Computed values

rhombohedral BaLaScZrO$_6$ (space group R3) by r2SCAN, of the electrons alone, at long wavelengths -> birefringence 0.066, refractive index (RI) 2.130
orthorhombic La$_2$Si$_2$O (space group Pmmn), (001)-oriented surface by r2SCAN meta-GGA -> E$_{surf}$ 0.5 J m-2